Computed values

| Formula | Space group | System | Theory | Remark | Result |
|---|---|---|---|---|---|
| monoclinic HfO₂ (space group P21/c) with 25% Zr on the cation sublattice, the dopants stacked plane by plane in adjacent cation planes perpendicular to the c axis of the polar phase | - | Hf₂₄Zr₈O₆₄ supercell, zero stress | LDA | - | mean static permittivity (at fixed strain) 18.0; lowest principal static permittivity (at fixed strain) 14.6; middle principal static permittivity (at fixed strain) 18.6; highest principal static permittivity (at fixed strain) 20.7 |
| gas-phase dissociative electron attachment e⁻ + GeMe3(CH2tBu) → GeMe2(CH2tBu) + CH3⁻ | - | - | r²SCAN-D4//ωB97X-D3(BJ) | not checked against measurements | thermochemical threshold energy at 0 K 3.23 eV |
| bare W(110) | - | reaction [S]* + Hf(OiPr)4 → OiPr* + [S]Hf(OiPr)3* (Hf(OiPr)4 = tetraisopropoxohafnium) at a full inhibitor layer of butanethiol (bound by BuSH → C4H9* + S* + ½ H2; 2.7 per nm²), 1.48 nm² cell | rev-vdW-DF2//r²SCAN+rVV10 | not checked against measurements; an unconfirmed saddle; its electronic state is in doubt | activation barrier (from the adsorbed state) 1.22 eV |
| a-Al₂O₃ on a-InGaZn₄O₇ | - | In atom (bonded to 6 O at 2.15 to 2.49 Å; 3.1 Å from the defect's centre; 0.7 Å into the amorphous InGaZn4O7 from the interface) at an O vacancy with added 2 F (charge 0; 0.9 Å into the amorphous Al2O3 from the interface) in a stack | PBEsol ΔSCF on HSE06 geometries | atoms' shifts narrowly missed their lab check; one small model of the interface | core-level In 3d binding-energy shift (relative to the same atom without the defect) 0.19 eV; initial-state part of the In 3d shift (relative to the same atom without the defect) 0.22 eV; final-state (screening) part of the In 3d shift (relative to the same atom without the defect) -0.03 eV |
| [In(C₆H₄O₂)(H₂O)₄]⁺ in aqueous solution | - | octahedral, singlet, ligand bound by 2 phenolic O; ligand, in any protonation state: catecholate | ωB97M-V/SMD//B3LYP-D4 with no outer waters | - | intrinsic atomic orbital charge on In 1.65 e; intrinsic atomic orbital charge on the catecholate ligand -1.35 e; mean intrinsic atomic orbital charge per water ligand 0.18 e; intrinsic atomic orbital charge on the most positive H 0.446 e |
| cubic AlAs | - | point defect Li(Al), 1E20 defects/cc, defect charge -2, free-carrier scattering off | PBEsol (partly with r²SCAN force constants) + T-matrix and Boltzmann transport | the same calculation in r2SCAN missed its lab check on dopants that give free carriers; the change in the bonds probably reaches beyond the atoms calculated | lattice thermal conductivity at 300 K (with only the defect's mass change) 64.3 W/(m K) |
| AlN | P63mc | Fe on Al's site at the threading edge (a-type) dislocation, Burgers vector 1/3⟨11-20⟩, line along [0001], glide plane (1-100), core structure: 4 ring, one defect per 10.0 Å of line | HSE06 on r²SCAN geometries | the same calculation in r2SCAN missed its lab check in Si; the clean core has a lower form, which was corrected for; the core shifts or is rebuilt, so it depends on the defects' spacing | binding energy to the dislocation (positive if they attract, Fermi level at mid-gap, charge -1 at the core and 0 in the bulk) 1.09 eV; binding energy to the dislocation (positive if they attract, charge +1) 1.29 eV; binding energy to the dislocation (positive if they attract, charge 0) 0.71 eV; binding energy to the dislocation (positive if they attract, charge -1) 1.66 eV |
| adsorbate-free, SrO-terminated (001) slab of tetragonal SrTiO₃ | - | etch step *Sr + *OH + HF(g) → *Sr-F + H2O(g) (HF turning OH into H2O, with its F going to Sr; once the site has reacted with 1 HF), periodic surface cell, 1.21 nm² in area | ωB97M-V//r²SCAN+rVV10 | not checked against measurements | adsorption energy before reaction (negative if bound) -1.13 eV; reaction energy (from the separated reactants to the separated products) -0.40 eV; reaction energy (from the separated reactants to the adsorbed products, before desorption) -1.41 eV; desorption energy of the gaseous product 1.01 eV |
| amorphous In-Ga-Zn oxide (In:Ga:Zn = 3:1:1) | - | Zn atom (neighbours O at 1.96, 2.03, 2.03 and 2.04 Å; nearest metal Zn at 3.12 Å), defect-free, quenched sample 4 | r²SCAN | not checked against measurements; a learned potential made the glass | initial-state Zn 1s binding-energy shift (relative to its element's mean in the defect-free film) 0.10 eV |
| H⁺ dissociation from C₂H₈NO⁺ (the conjugate acid of C₂H₇NO) in aqueous medium | - | ligand, in any protonation state: ethanolamine | DLPNO-CCSD(T)/CBS//B3LYP-D4 plus ωB97M-V/SMD solvation with no outer waters and a literature proton hydration energy | the same calculation in ωB97M-V/SMD missed its lab check; the method's mean absolute error on like measurements is 3.2 log units | pKa at 25 °C 9.3 |
| a-SiO₂ with OH coverage of 4.1 nm⁻² | - | surface O atom (bonded to Si; accepting an H bond from N, accepting an H bond from O; 0.4 Å below the adsorbate-free surface's top heavy atom) beside reacted HNMe2 (turned into C2H8N (with H from the slab, with no bond to the surface)), surface coverage 0.69 nm⁻² | r²SCAN+rVV10 | one small patch, and a learned potential made the glass; the surface is metastable, as it has a lower form; other products may be lower | bond length O-Si 1.58 Å; hydrogen-bond length from H to its acceptor (accepted from O) 1.67 Å; hydrogen-bond length from H to its acceptor (accepted from N) 1.33 Å |
| t-HfO₂ (001) slab in vacuum (P42/nmc, 6 cation layers) | - | indexed with a = 3.6 Å, b = 3.6 Å, c = 5.2 Å, O adatoms in a peroxo configuration, 1 per 25 Å² cell on each face | r²SCAN+rVV10 | not checked against measurements; it may have no barrier to the lower form; only metastable | mean bond length of O bound to 2 cations (at the face with the higher vacuum level) 2.01 Å; mean Bader charge of O bound to 2 cations (at the face with the higher vacuum level) -1.22 e; mean bond length of O bound to 4 cations (at the face with the higher vacuum level) 2.21 Å; mean Bader charge of O bound to 4 cations (at the face with the higher vacuum level) -1.32 e; mean bond length of peroxide O bound to 2 cations (at the face with the higher vacuum level) 2.20 Å; mean Bader charge of peroxide O bound to 2 cations (at the face with the higher vacuum level) -0.69 e |
| Ge-doped layered hexagonal Al₀.₇₅Sc₀.₂₅N with charge-compensating cation vacancies (Ge on 12.5%, vacancies on 4.17% of cation sites), layers held flat | - | cell and ions relaxed to zero stress, single Al₂₈Sc₁₂Ge₆N₄₈ SQS cell | GGA-PBEsol | not checked against measurements | lattice constant a 3.409 Å; lattice constant c 4.286 Å |
| 5L MoS₂ (AbA CaC AcA CaC AbA) | - | stacking order: bottom → top, anions: uppercase | r²SCAN+rVV10 | not checked against measurements | mean electrostatic potential at layer 2's atoms minus layer 1's (from the bottom) 62.0 mV; electron transfer upward from layer 1 to layer 2 -1.79 ×10¹² cm⁻²; mean electrostatic potential at layer 3's atoms minus layer 2's (from the bottom) 0.0 mV; electron transfer upward from layer 2 to layer 3 0.03 ×10¹² cm⁻²; mean electrostatic potential at layer 4's atoms minus layer 3's (from the bottom) 0.0 mV; electron transfer upward from layer 3 to layer 4 -0.03 ×10¹² cm⁻² |
| the reaction Ti(CH3)2Cp2* → Ti(CH2)(CH3)Cp2* + H* on Si-terminated C54-TiSi2(111) | - | - | rev-vdW-DF2 | this method missed its lab check | activation barrier from the adsorbed reactant 0.48 eV; energy of the transition state relative to the gas-phase reactant -0.19 eV |
| melt-quenched amorphous InGaZnO₄ (quench rate 270 K/ps) | - | O atom (bonded to 1 In and 2 Ga; 3.83 Å from the defect) at an O vacancy holding one H (charge -1; as H on metal; the missing O was bonded to 2 In and 1 Ga; nearest metals In at 1.8 Å, Ga at 2.1 Å, In at 2.4 Å, In at 3.5 Å and Ga at 3.5 Å) | LAK on r²SCAN geometries | such values missed their lab check; a learned potential made the glass; it may ionize in a larger cell; metals trap two of the electrons, and in HSE06 such forms are almost never as stable as charge +1 | quadrupole coupling C_Q of ¹⁷O 4.19 MHz |